* BN in F-43m, interstitial N, charge 0, spin 1/2, about D2 symmetry, nucleus: B with 4 N at 1.55 to 1.56 Å, 6.03 Å from the atom with the most spin, mean of 4 alike: r2SCAN on HSE06 geometries quadrupole coupling eQVzz/h of ¹¹B 0.08 MHz, net spin on the atom (in its Voronoi cell) 0.001 electrons